monoclinic ZrO₂, pair made of tantalum replacing zirconium and magnesium replacing zirconium, charge 0, spin 1/2, about C1 symmetry, nucleus: Ta with 7 O at 1.87 to 2.29 Å, part of the defect, 4.26 Å from the atom with the most spin by r²SCAN on HSE06 geometries (remark: transition-metal guests' couplings missed their lab check; this charge is never the stable one; the isotropic part lacks core polarization; in a test radical the isotropic part was over 25% off the all-electron value) => dipolar hyperfine coupling constant of ¹⁸¹Ta (T in A∥ = a_iso + 2T) -0.12 MHz
monoclinic HfO₂ in P2₁/c, pair made of tantalum replacing hafnium and carbon replacing oxygen, charge 0, spin 1/2, on the O site with 4 Hf at a mean 2.20 Å, about C1 symmetry, nucleus: Ta with 6 O at 1.96 to 2.26 Å and 1 C at 2.03 Å, part of the defect, 2.03 Å from the atom with the most spin by r²SCAN on HSE06 geometries (remark: transition-metal guests' couplings missed their lab check; this charge is never the stable one; the isotropic part lacks core polarization; in a test radical the isotropic part was over 25% off the all-electron value) => dipolar hyperfine coupling constant of ¹⁸¹Ta (T in A∥ = a_iso + 2T) 3.45 MHz
HfZrO4 in Pc, Ta on Hf's site, polar orthorhombic phase, Hf and Zr in alternate (001) planes, charge 0, spin 1/2, about C1 symmetry, nucleus: Ta with 7 O at 2.03 to 2.27 Å, part of the defect and with the most spin by PBEsol on HSE06 geometries (remark: transition-metal guests' couplings missed their lab check; the orbital term is left out, and may be large; the isotropic part lacks core polarization) => dipolar hyperfine coupling constant of ¹⁸¹Ta (T in A∥ = a_iso + 2T) -63.3 MHz